Calculated properties

Formula	Symmetry	Theory	Result
Ag₃CrBr₂F₆	P1̄, #2	r2SCAN+U	shortest Cr–F bond length 1.81 Å; shortest Ag–F bond length 2.32 Å; shortest Ag–Br bond length 2.55 Å
Bi₂TeS₂	R3̄m, #166	r2SCAN+rVV10	shear elastic modulus 19.2 GPa; elastic modulus (E) 48.5 GPa; negative ratio of transverse to axial strain 0.26; volumetric mass density 7.00 g/cm³; bulk modulus (K) 30.5 GPa; universal anisotropy 1.6